DFT results

PBEsol run on α-AgGaO2, uniaxial strain ∥ [11-20]: -1% finished: energy relative to the unstrained cell = 0.781 meV/atom, uniaxial stress, positive in tension = -2.123 GPa
r2SCAN run on Ga2 Pd1 Y1 (R-3m) finished: resistivity times mean free path, ρλ (in the basal plane) = 11.91 10⁻¹⁶ Ω m², resistivity times mean free path, ρλ (along c) = 34.61 10⁻¹⁶ Ω m²
HSE12 run on Al1 O4 V1 (C2/m) (remark: doubtful) finished: hole mass (harmonic mean over directions) = 3.230 m_e
r2SCAN run on Be1 Cu2 S3 Se1 Si1 (Cm) (remark: without LO-TO splitting) finished: highest zone-center phonon = 557 cm⁻¹
r2SCAN run on N3 Ti2 Y1 (I4/mmm), pressure: 4.5 GPa (remark: without LO-TO splitting) finished: highest zone-center phonon = 622 cm⁻¹
PBEsol run on Ba1 Pd2 Zn2 (Fmmm) finished: lattice constant c = 10.87 Å, density = 7.805 g/cm³, mean distance to the nearest neighbour = 2.713 Å, mean distance from Ba to its 16 nearest neighbours = 3.419 Å
evGW0@PBEsol run on Au1 Bi1 Cs1 Rb1 (Ama2), keeping the CsKAuBi lattice finished: calculated band gap = 1.67 eV
RPA@r²SCAN run on Al1 In1 S1 Se2 (Cc) finished: energy of mixing from Al2SSe2 and In2SSe2 in the Cc structure = 3.732 meV/atom